## AlN (P63mc) with Y on 2.78% of the Al sites (1.3×10²¹ cm⁻³), periodic array of neutral dopants, at the undoped r2SCAN lattice, site symmetry 3m
DFT (r2SCAN) results
remark: not checked against measurements
mean nearest-neighbor distance of Y: 2.155 Å
shortest nearest-neighbor distance of Y: 2.141 Å
longest nearest-neighbor distance of Y: 2.199 Å
displacement of Y from the lattice site: 0.04 Å
mean nearest-neighbor distance of the replaced atom in the undoped host: 1.891 Å